Simulation summary

When PbTa2O6 [C2/c] is calculated with DFT (r2SCAN), the highest principal lattice thermal conductivity (LTC) at 300 K from an r2SCAN phonon BTE calculation is 5.12 W/(m·K).
We ran DFT (r2SCAN) on Al2GeO5 [Pnma, No. 62] (temperature: 300) and found that its highest principal lattice thermal conductivity (LTC) at 300 K from an r2SCAN phonon BTE calculation is 13.93 W/(m·K), its average lattice thermal conductivity κL at 300 K without isotope scattering (Boltzmann transport equation, r2SCAN) is 9.40 W/(m·K), its fractional four-phonon contribution to the inverse lifetime of heat-carrying phonons at 300 K from Boltzmann transport theory at the r2SCAN level is 19.3 %, its phonon mean free path at 50% cumulative lattice thermal conductivity at 300 K (BTE, r2SCAN) is 55.4 nm, its phononic thermal conductivity κph parallel to the crystallographic a axis at 300 K from the BTE at the r2SCAN level is 6.04 W/(m·K) and its κL along b at 300 K (r2SCAN, phonon BTE) is 7.91 W/(m·K).
We ran DFT (r2SCAN) on Cs2LiAsO3 [P21/m, No. 11] (temperature: 300) and found that its highest principal lattice thermal conductivity (LTC) at 300 K from an r2SCAN phonon BTE calculation is 1.51 W/(m·K), its average lattice thermal conductivity κL at 300 K without isotope scattering (Boltzmann transport equation, r2SCAN) is 1.00 W/(m·K), its fractional four-phonon contribution to the inverse lifetime of heat-carrying phonons at 300 K from Boltzmann transport theory at the r2SCAN level is 15.0 %, its phonon mean free path at 50% cumulative lattice thermal conductivity at 300 K (BTE, r2SCAN) is 11.2 nm, its phononic thermal conductivity κph parallel to the crystallographic a axis at 300 K from the BTE at the r2SCAN level is 0.72 W/(m·K) and its κL along b at 300 K (r2SCAN, phonon BTE) is 1.51 W/(m·K).
When lutetium(III) sulfide [R-3c, No. 167] (temperature: 300) is calculated with DFT (r2SCAN), the highest principal lattice thermal conductivity (LTC) at 300 K from an r2SCAN phonon BTE calculation is 7.66 W/(m·K), the average lattice thermal conductivity κL at 300 K without isotope scattering (Boltzmann transport equation, r2SCAN) is 6.58 W/(m·K), the fractional four-phonon contribution to the inverse lifetime of heat-carrying phonons at 300 K from Boltzmann transport theory at the r2SCAN level is 5.9 %, the phonon mean free path at 50% cumulative lattice thermal conductivity at 300 K (BTE, r2SCAN) is 117.4 nm, the phononic thermal conductivity κph parallel to the crystallographic a axis at 300 K from the BTE at the r2SCAN level is 6.02 W/(m·K) and the κL along b at 300 K (r2SCAN, phonon BTE) is 6.02 W/(m·K).
We ran r²SCAN+rVV10 on chalcopyrite silver gallium ditelluride (temperature: 300) and found that its highest principal lattice thermal conductivity (LTC) at 300 K from an r2SCAN phonon BTE calculation is 1.60 W/(m·K), its average lattice thermal conductivity κL at 300 K without isotope scattering (Boltzmann transport equation, r2SCAN) is 1.58 W/(m·K), its fractional four-phonon contribution to the inverse lifetime of heat-carrying phonons at 300 K from Boltzmann transport theory at the r2SCAN level is 27.0 %, its phonon mean free path at 50% cumulative lattice thermal conductivity at 300 K (BTE, r2SCAN) is 43.9 nm, its phononic thermal conductivity κph parallel to the crystallographic a axis at 300 K from the BTE at the r2SCAN level is 1.60 W/(m·K) and its κL along b at 300 K (r2SCAN, phonon BTE) is 1.60 W/(m·K). Experimentally, AgGaTe2 (I-42d) has a thermal conductivity of 1 W/(m K) (chalcopyrite, 300 K).
We ran DFT (r2SCAN) on indium tellurate [P312, No. 149] and found that its highest principal lattice thermal conductivity (LTC) at 300 K from an r2SCAN phonon BTE calculation is 11.22 W/(m·K).
We ran r²SCAN+rVV10 on PdAu2SiSe4 [Ibam] (temperature: 300) and found that its highest principal lattice thermal conductivity (LTC) at 300 K from an r2SCAN phonon BTE calculation is 2.92 W/(m·K), its average lattice thermal conductivity κL at 300 K without isotope scattering (Boltzmann transport equation, r2SCAN) is 2.18 W/(m·K), its fractional four-phonon contribution to the inverse lifetime of heat-carrying phonons at 300 K from Boltzmann transport theory at the r2SCAN level is 19.1 %, its phonon mean free path at 50% cumulative lattice thermal conductivity at 300 K (BTE, r2SCAN) is 24.7 nm, its phononic thermal conductivity κph parallel to the crystallographic a axis at 300 K from the BTE at the r2SCAN level is 0.78 W/(m·K) and its κL along b at 300 K (r2SCAN, phonon BTE) is 2.65 W/(m·K).
We ran DFT (r2SCAN) on ScInN2 [P-6m2, No. 187] (temperature: 300) and found that its highest principal lattice thermal conductivity (LTC) at 300 K from an r2SCAN phonon BTE calculation is 37.89 W/(m·K), its average lattice thermal conductivity κL at 300 K without isotope scattering (Boltzmann transport equation, r2SCAN) is 30.66 W/(m·K), its proportion of the scattering of heat-conducting phonons due to four-phonon processes at 300 K with the r²SCAN meta-GGA is 6 %, its phonon mean free path at 50% cumulative lattice thermal conductivity at 300 K (BTE, r2SCAN) is 130.0 nm, its phononic thermal conductivity κph parallel to the crystallographic a axis at 300 K from the BTE at the r2SCAN level is 26.97 W/(m·K) and its κL along b at 300 K (r2SCAN, phonon BTE) is 26.97 W/(m·K).
When CoAl3O6 [R3, No. 146] (temperature: 300, grain: 20) is calculated with DFT (r2SCAN), the highest principal lattice thermal conductivity (LTC) at 300 K from an r2SCAN phonon BTE calculation is 37.86 W/(m·K), the average lattice thermal conductivity κL at 300 K without isotope scattering (Boltzmann transport equation, r2SCAN) is 35.85 W/(m·K), the fractional four-phonon contribution to the inverse lifetime of heat-carrying phonons at 300 K from Boltzmann transport theory at the r2SCAN level is 2.0 %, the phonon mean free path at 50% cumulative lattice thermal conductivity at 300 K (BTE, r2SCAN) is 74.1 nm, the phononic thermal conductivity κph parallel to the crystallographic a axis at 300 K from the BTE at the r2SCAN level is 34.79 W/(m·K) and the κL along b at 300 K (r2SCAN, phonon BTE) is 34.79 W/(m·K).
When CuGa3As2Te2 [P-4m2, No. 115] is calculated with r²SCAN+rVV10, the highest principal lattice thermal conductivity (LTC) at 300 K from an r2SCAN phonon BTE calculation is 15.66 W/(m·K).
When spinel MgRh2O4 [Fd-3m] (temperature: 300) is calculated with DFT (r2SCAN), the highest principal lattice thermal conductivity (LTC) at 300 K from an r2SCAN phonon BTE calculation is 55.40 W/(m·K), the average lattice thermal conductivity κL at 300 K without isotope scattering (Boltzmann transport equation, r2SCAN) is 56.21 W/(m·K), the fractional four-phonon contribution to the inverse lifetime of heat-carrying phonons at 300 K from Boltzmann transport theory at the r2SCAN level is 2.6 %, the phonon mean free path at 50% cumulative lattice thermal conductivity at 300 K (BTE, r2SCAN) is 208.6 nm, the phononic thermal conductivity κph parallel to the crystallographic a axis at 300 K from the BTE at the r2SCAN level is 55.40 W/(m·K) and the κL along b at 300 K (r2SCAN, phonon BTE) is 55.40 W/(m·K).
When TlScSe2 [R-3m] (temperature: 300) is calculated with r²SCAN+rVV10, the highest principal lattice thermal conductivity (LTC) at 300 K from an r2SCAN phonon BTE calculation is 1.96 W/(m·K), the average lattice thermal conductivity κL at 300 K without isotope scattering (Boltzmann transport equation, r2SCAN) is 1.77 W/(m·K), the fractional four-phonon contribution to the inverse lifetime of heat-carrying phonons at 300 K from Boltzmann transport theory at the r2SCAN level is 23.5 %, the phonon mean free path at 50% cumulative lattice thermal conductivity at 300 K (BTE, r2SCAN) is 5.2 nm, the phononic thermal conductivity κph parallel to the crystallographic a axis at 300 K from the BTE at the r2SCAN level is 1.96 W/(m·K) and the κL along b at 300 K (r2SCAN, phonon BTE) is 1.96 W/(m·K).
We ran DFT (r2SCAN) on AuAlSi2As4 [I-4] (temperature: 300) and found that its highest principal lattice thermal conductivity (LTC) at 300 K from an r2SCAN phonon BTE calculation is 5.91 W/(m·K), its average lattice thermal conductivity κL at 300 K without isotope scattering (Boltzmann transport equation, r2SCAN) is 5.50 W/(m·K), its fractional four-phonon contribution to the inverse lifetime of heat-carrying phonons at 300 K from Boltzmann transport theory at the r2SCAN level is 16.1 %, its phonon mean free path at 50% cumulative lattice thermal conductivity at 300 K (BTE, r2SCAN) is 33.9 nm, its phononic thermal conductivity κph parallel to the crystallographic a axis at 300 K from the BTE at the r2SCAN level is 5.91 W/(m·K) and its κL along b at 300 K (r2SCAN, phonon BTE) is 5.91 W/(m·K).
We ran r²SCAN+rVV10 on silver aluminum diselenide [P212121, No. 19] (temperature: 300) and found that its highest principal lattice thermal conductivity (LTC) at 300 K from an r2SCAN phonon BTE calculation is 0.36 W/(m·K), its average lattice thermal conductivity κL at 300 K without isotope scattering (Boltzmann transport equation, r2SCAN) is 0.34 W/(m·K), its fractional four-phonon contribution to the inverse lifetime of heat-carrying phonons at 300 K from Boltzmann transport theory at the r2SCAN level is 26.7 %, its phonon mean free path at 50% cumulative lattice thermal conductivity at 300 K (BTE, r2SCAN) is 1.3 nm, its phononic thermal conductivity κph parallel to the crystallographic a axis at 300 K from the BTE at the r2SCAN level is 0.32 W/(m·K) and its κL along b at 300 K (r2SCAN, phonon BTE) is 0.36 W/(m·K).
We ran DFT (r2SCAN) on ZnBe26O27 [F-43m, No. 216] (temperature: 300) and found that its highest principal lattice thermal conductivity (LTC) at 300 K from an r2SCAN phonon BTE calculation is 84.39 W/(m·K), its average lattice thermal conductivity κL at 300 K without isotope scattering (Boltzmann transport equation, r2SCAN) is 89.97 W/(m·K), its fractional four-phonon contribution to the inverse lifetime of heat-carrying phonons at 300 K from Boltzmann transport theory at the r2SCAN level is 2.9 %, its phonon mean free path at 50% cumulative lattice thermal conductivity at 300 K (BTE, r2SCAN) is 66.6 nm, its phononic thermal conductivity κph parallel to the crystallographic a axis at 300 K from the BTE at the r2SCAN level is 84.39 W/(m·K) and its κL along b at 300 K (r2SCAN, phonon BTE) is 84.39 W/(m·K).
When Na2InAlSn4 [P21, No. 4] (temperature: 300) is calculated with r²SCAN+rVV10, the highest principal lattice thermal conductivity (LTC) at 300 K from an r2SCAN phonon BTE calculation is 1.19 W/(m·K), the fractional four-phonon contribution to the inverse lifetime of heat-carrying phonons at 300 K from Boltzmann transport theory at the r2SCAN level is 8.4 %, the phonon mean free path at 50% cumulative lattice thermal conductivity at 300 K (BTE, r2SCAN) is 46.3 nm, the phononic thermal conductivity κph parallel to the crystallographic a axis at 300 K from the BTE at the r2SCAN level is 0.91 W/(m·K), the κL along b at 300 K (r2SCAN, phonon BTE) is 1.19 W/(m·K) and the lattice thermal conductivity along the c axis at 300 K (BTE, r2SCAN) is 1.06 W/(m·K).
We ran r²SCAN+rVV10 on Sr5Bi2O2 [P4/mmm, No. 123] and found that its highest principal lattice thermal conductivity (LTC) at 300 K from an r2SCAN phonon BTE calculation is 2.61 W/(m·K).
When IrPS [P213, No. 198] (temperature: 300) is calculated with DFT (r2SCAN), the highest principal lattice thermal conductivity (LTC) at 300 K from an r2SCAN phonon BTE calculation is 50.62 W/(m·K), the average lattice thermal conductivity κL at 300 K without isotope scattering (Boltzmann transport equation, r2SCAN) is 51.68 W/(m·K), the fractional four-phonon contribution to the inverse lifetime of heat-carrying phonons at 300 K from Boltzmann transport theory at the r2SCAN level is 2.1 %, the phonon mean free path at 50% cumulative lattice thermal conductivity at 300 K (BTE, r2SCAN) is 246.7 nm, the phononic thermal conductivity κph parallel to the crystallographic a axis at 300 K from the BTE at the r2SCAN level is 50.62 W/(m·K) and the κL along b at 300 K (r2SCAN, phonon BTE) is 50.62 W/(m·K).
We ran DFT (r2SCAN) on Mg5Sn3(CN2)2N6 [R-3m, No. 166] (temperature: 300) and found that its highest principal lattice thermal conductivity (LTC) at 300 K from an r2SCAN phonon BTE calculation is 13.54 W/(m·K), its average lattice thermal conductivity κL at 300 K without isotope scattering (Boltzmann transport equation, r2SCAN) is 11.33 W/(m·K), its fractional four-phonon contribution to the inverse lifetime of heat-carrying phonons at 300 K from Boltzmann transport theory at the r2SCAN level is 8.1 %, its phonon mean free path at 50% cumulative lattice thermal conductivity at 300 K (BTE, r2SCAN) is 20.6 nm, its phononic thermal conductivity κph parallel to the crystallographic a axis at 300 K from the BTE at the r2SCAN level is 13.54 W/(m·K) and its κL along b at 300 K (r2SCAN, phonon BTE) is 13.54 W/(m·K).
We ran DFT (r2SCAN) on Ba6Cu3Sn3SbSe16 [R3c, No. 161] (temperature: 300) and found that its highest principal lattice thermal conductivity (LTC) at 300 K from an r2SCAN phonon BTE calculation is 0.71 W/(m·K), its average lattice thermal conductivity κL at 300 K without isotope scattering (Boltzmann transport equation, r2SCAN) is 0.64 W/(m·K), its fractional four-phonon contribution to the inverse lifetime of heat-carrying phonons at 300 K from Boltzmann transport theory at the r2SCAN level is 7.4 %, its phonon mean free path at 50% cumulative lattice thermal conductivity at 300 K (BTE, r2SCAN) is 41.4 nm, its phononic thermal conductivity κph parallel to the crystallographic a axis at 300 K from the BTE at the r2SCAN level is 0.60 W/(m·K) and its κL along b at 300 K (r2SCAN, phonon BTE) is 0.60 W/(m·K).
We ran DFT (r2SCAN) on CdGa2GeAs4 [I-42m, No. 121] (temperature: 300) and found that its highest principal lattice thermal conductivity (LTC) at 300 K from an r2SCAN phonon BTE calculation is 13.08 W/(m·K), its average lattice thermal conductivity κL at 300 K without isotope scattering (Boltzmann transport equation, r2SCAN) is 13.20 W/(m·K), its fractional four-phonon contribution to the inverse lifetime of heat-carrying phonons at 300 K from Boltzmann transport theory at the r2SCAN level is 9.6 %, its phonon mean free path at 50% cumulative lattice thermal conductivity at 300 K (BTE, r2SCAN) is 196.3 nm, its phononic thermal conductivity κph parallel to the crystallographic a axis at 300 K from the BTE at the r2SCAN level is 13.08 W/(m·K) and its κL along b at 300 K (r2SCAN, phonon BTE) is 13.08 W/(m·K).
We ran DFT (r2SCAN) on lithium aluminum disulfide [I-42d, No. 122] (temperature: 300) and found that its highest principal lattice thermal conductivity (LTC) at 300 K from an r2SCAN phonon BTE calculation is 25.49 W/(m·K), its average lattice thermal conductivity κL at 300 K without isotope scattering (Boltzmann transport equation, r2SCAN) is 21.30 W/(m·K), its fractional four-phonon contribution to the inverse lifetime of heat-carrying phonons at 300 K from Boltzmann transport theory at the r2SCAN level is 11.2 %, its phonon mean free path at 50% cumulative lattice thermal conductivity at 300 K (BTE, r2SCAN) is 118.8 nm, its phononic thermal conductivity κph parallel to the crystallographic a axis at 300 K from the BTE at the r2SCAN level is 18.71 W/(m·K) and its κL along b at 300 K (r2SCAN, phonon BTE) is 18.71 W/(m·K).
We ran DFT (r2SCAN) on Be2Sn2As3P [C2, No. 5] and found that its highest principal lattice thermal conductivity (LTC) at 300 K from an r2SCAN phonon BTE calculation is 24.91 W/(m·K).
We ran DFT (r2SCAN) on AuAlO2 [R-3m] (temperature: 300) and found that its highest principal lattice thermal conductivity (LTC) at 300 K from an r2SCAN phonon BTE calculation is 40.49 W/(m·K), its average lattice thermal conductivity κL at 300 K without isotope scattering (Boltzmann transport equation, r2SCAN) is 38.69 W/(m·K), its fractional four-phonon contribution to the inverse lifetime of heat-carrying phonons at 300 K from Boltzmann transport theory at the r2SCAN level is 12.2 %, its phonon mean free path at 50% cumulative lattice thermal conductivity at 300 K (BTE, r2SCAN) is 47.9 nm, its phononic thermal conductivity κph parallel to the crystallographic a axis at 300 K from the BTE at the r2SCAN level is 40.49 W/(m·K) and its κL along b at 300 K (r2SCAN, phonon BTE) is 40.49 W/(m·K).
When 2H-GeSi (temperature: 300) is calculated with DFT (r2SCAN), the highest principal lattice thermal conductivity (LTC) at 300 K from an r2SCAN phonon BTE calculation is 118.38 W/(m·K), the average lattice thermal conductivity κL at 300 K without isotope scattering (Boltzmann transport equation, r2SCAN) is 159.09 W/(m·K), the fractional four-phonon contribution to the inverse lifetime of heat-carrying phonons at 300 K from Boltzmann transport theory at the r2SCAN level is 11.8 %, the phonon mean free path at 50% cumulative lattice thermal conductivity at 300 K (BTE, r2SCAN) is 721.1 nm, the phononic thermal conductivity κph parallel to the crystallographic a axis at 300 K from the BTE at the r2SCAN level is 118.38 W/(m·K) and the κL along b at 300 K (r2SCAN, phonon BTE) is 118.38 W/(m·K).
When NaCuSb2 [Pna21, No. 33] (temperature: 300) is calculated with DFT (r2SCAN), the highest principal lattice thermal conductivity (LTC) at 300 K from an r2SCAN phonon BTE calculation is 1.21 W/(m·K), the average lattice thermal conductivity κL at 300 K without isotope scattering (Boltzmann transport equation, r2SCAN) is 1.02 W/(m·K), the fractional four-phonon contribution to the inverse lifetime of heat-carrying phonons at 300 K from Boltzmann transport theory at the r2SCAN level is 6.8 %, the phonon mean free path at 50% cumulative lattice thermal conductivity at 300 K (BTE, r2SCAN) is 19.8 nm, the phononic thermal conductivity κph parallel to the crystallographic a axis at 300 K from the BTE at the r2SCAN level is 0.79 W/(m·K) and the κL along b at 300 K (r2SCAN, phonon BTE) is 1.05 W/(m·K).
When HgCd7Te8 [F-43m, No. 216] is calculated with r²SCAN+rVV10, the highest principal lattice thermal conductivity (LTC) at 300 K from an r2SCAN phonon BTE calculation is 1.79 W/(m·K).
When WMoO6 [R3, No. 146] (temperature: 300) is calculated with DFT (r2SCAN), the highest principal lattice thermal conductivity (LTC) at 300 K from an r2SCAN phonon BTE calculation is 4.49 W/(m·K), the average lattice thermal conductivity κL at 300 K without isotope scattering (Boltzmann transport equation, r2SCAN) is 4.34 W/(m·K), the fractional four-phonon contribution to the inverse lifetime of heat-carrying phonons at 300 K from Boltzmann transport theory at the r2SCAN level is 7.0 %, the phonon mean free path at 50% cumulative lattice thermal conductivity at 300 K (BTE, r2SCAN) is 14.0 nm, the phononic thermal conductivity κph parallel to the crystallographic a axis at 300 K from the BTE at the r2SCAN level is 4.24 W/(m·K) and the κL along b at 300 K (r2SCAN, phonon BTE) is 4.24 W/(m·K).
We ran DFT (r2SCAN) on Li2LuYFe2H12 [P-4m2, No. 115] (temperature: 300) and found that its highest principal lattice thermal conductivity (LTC) at 300 K from an r2SCAN phonon BTE calculation is 4.39 W/(m·K), its average lattice thermal conductivity κL at 300 K without isotope scattering (Boltzmann transport equation, r2SCAN) is 4.20 W/(m·K), its fractional four-phonon contribution to the inverse lifetime of heat-carrying phonons at 300 K from Boltzmann transport theory at the r2SCAN level is 12.0 %, its phonon mean free path at 50% cumulative lattice thermal conductivity at 300 K (BTE, r2SCAN) is 36.6 nm, its phononic thermal conductivity κph parallel to the crystallographic a axis at 300 K from the BTE at the r2SCAN level is 4.39 W/(m·K) and its κL along b at 300 K (r2SCAN, phonon BTE) is 4.39 W/(m·K).
We ran r²SCAN+rVV10 on cubic gallium(III) phosphide (temperature: 300) and found that its highest principal lattice thermal conductivity (LTC) at 300 K from an r2SCAN phonon BTE calculation is 107.25 W/(m·K), its average lattice thermal conductivity κL at 300 K without isotope scattering (Boltzmann transport equation, r2SCAN) is 119.78 W/(m·K), its fractional four-phonon contribution to the inverse lifetime of heat-carrying phonons at 300 K from Boltzmann transport theory at the r2SCAN level is 16.0 %, its phonon mean free path at 50% cumulative lattice thermal conductivity at 300 K (BTE, r2SCAN) is 730.9 nm, its phononic thermal conductivity κph parallel to the crystallographic a axis at 300 K from the BTE at the r2SCAN level is 107.25 W/(m·K) and its κL along b at 300 K (r2SCAN, phonon BTE) is 107.25 W/(m·K). Measurements on GaP (F-43m) find a thermal conductivity of 75.2 W/(m K) (300 K).
We ran r²SCAN+rVV10 on Rb7NbBi2Sb2 [Imma] and found that its highest principal lattice thermal conductivity (LTC) at 300 K from an r2SCAN phonon BTE calculation is 0.53 W/(m·K).
When wurtzite AlN [P63mc] is calculated with DFT (r2SCAN), the highest principal lattice thermal conductivity (LTC) at 300 K from an r2SCAN phonon BTE calculation is 341.75 W/(m·K).